| compound | space group | case | functional | result |
|---|---|---|---|---|
| Rb<sub>12</sub>BaSn<sub>5</sub>I<sub>12</sub> | P3m1, No. 156 | wavelength: 555, thickness: 200 | r2SCAN meta-GGA | a* value 0.00; b* component in CIE L*a*b* color space 21; C* value in CIELAB colour space 21; solar absorptance of a flat surface 69 %; daylight transmittance at a film thickness of 200 nm 4 %; bandwidth of hyperbolic dispersion 0.06 eV |
| La<sub>8</sub>Ti<sub>3</sub>W<sub>13</sub>O<sub>51</sub> | P3m1, No. 156 | wavelength: 633, thickness: 10 | r2SCAN meta-GGA | a* value 57; b* component in CIE L*a*b* color space 6; C* value in CIELAB colour space 57; solar absorptance of a flat surface 44 %; daylight transmittance at a film thickness of 10 nm 94 %; bandwidth of hyperbolic dispersion 0.00 eV |
| NaMg<sub>2</sub>Bi<sub>2</sub> | C2/m, No. 12 | wavelength: 633, thickness: 10 | r2SCAN+rVV10 | a* value 6; b* component in CIE L*a*b* color space 11; C* value in CIELAB colour space 13; solar absorptance of a flat surface 52 %; daylight transmittance at a film thickness of 10 nm 61 %; bandwidth of hyperbolic dispersion 2.01 eV |
| AlTi2O4 | Fd-3m | wavelength: 633, thickness: 10 | GGA-PBEsol | a* value -9; b* component in CIE L*a*b* color space 57; C* value in CIELAB colour space 57; solar absorptance of a flat surface 42 %; daylight transmittance at a film thickness of 10 nm 81 %; bandwidth of hyperbolic dispersion 0.00 eV |
| Li15Mg9Pd11AgSn12 | P3m1 | wavelength: 633, thickness: 10 | GGA-PBEsol | a* value 0.00; b* component in CIE L*a*b* color space -30; C* value in CIELAB colour space 30; solar absorptance of a flat surface 34 %; daylight transmittance at a film thickness of 10 nm 65 %; bandwidth of hyperbolic dispersion 0.00 eV |
| Ca<sub>4</sub>ZrN<sub>3</sub> | P2<sub>1</sub>/m, No. 11 | wavelength: 633, thickness: 10 | r2SCAN meta-GGA | a* value 5; b* component in CIE L*a*b* color space -7; C* value in CIELAB colour space 8; solar absorptance of a flat surface 61 %; daylight transmittance at a film thickness of 10 nm 65 %; bandwidth of hyperbolic dispersion 0.96 eV |
| Sr2LaBiAlO4 | P4/nmm | wavelength: 633, thickness: 10 | GGA-PBEsol | a* value 3; b* component in CIE L*a*b* color space -15; C* value in CIELAB colour space 15; solar absorptance of a flat surface 57 %; daylight transmittance at a film thickness of 10 nm 88 %; bandwidth of hyperbolic dispersion 1.48 eV |
| Ba<sub>4</sub>Bi<sub>3</sub>SiO<sub>12</sub> | R-3, No. 148 | wavelength: 555, thickness: 200 | r2SCAN meta-GGA | a* value 15; b* component in CIE L*a*b* color space 2; C* value in CIELAB colour space 15; solar absorptance of a flat surface 78 %; daylight transmittance at a film thickness of 200 nm 4 %; bandwidth of hyperbolic dispersion 0.00 eV |
| La<sub>4</sub>Nb<sub>4</sub>W<sub>5</sub>O<sub>27</sub> | P4/mmm, No. 123 | wavelength: 633, thickness: 10 | r2SCAN meta-GGA | a* value 11; b* component in CIE L*a*b* color space 38; C* value in CIELAB colour space 40; solar absorptance of a flat surface 56 %; daylight transmittance at a film thickness of 10 nm 82 %; bandwidth of hyperbolic dispersion 0.00 eV |
| LiZrSe<sub>2</sub> | I4<sub>1</sub>/amd, No. 141 | wavelength: 555, thickness: 200 | GGA-PBEsol | a* value 0.00; b* component in CIE L*a*b* color space -6; C* value in CIELAB colour space 6; solar absorptance of a flat surface 59 %; daylight transmittance at a film thickness of 200 nm 1 %; bandwidth of hyperbolic dispersion 0.72 eV |
| CaTm<sub>5</sub>MgS<sub>8</sub> | Immm, No. 71 | wavelength: 555, thickness: 200 | GGA-PBEsol | a* value 0.00; b* component in CIE L*a*b* color space -12; C* value in CIELAB colour space 12; solar absorptance of a flat surface 57 %; daylight transmittance at a film thickness of 200 nm 11 %; bandwidth of hyperbolic dispersion 0.00 eV |